Calculated properties

r2SCAN run on amorphous InGaZnO4 cooled from the melt at 270 K/ps, In atom (with a share of the trapped electrons; neighbours O at 2.10, 2.24, 2.26 and 2.38 Å; nearest metal In at 2.95 Å; 2.73 Å from the defect) at an O vacancy holding one H (charge -1; as H on metal; the missing O was bonded to 2 In and 1 Ga; nearest metals Ga at 1.6 Å, In at 2.1 Å, In at 2.7 Å, Ga at 3.5 Å and Ga at 3.6 Å) (remark: a learned potential made the glass; it may ionize in a larger cell; metals trap two of the electrons, and in HSE06 such forms are almost never as stable as charge +1) finished: gain ΔNs in sphere-integrated s-state occupation, referenced to the same atom in the defect-free system = 0.18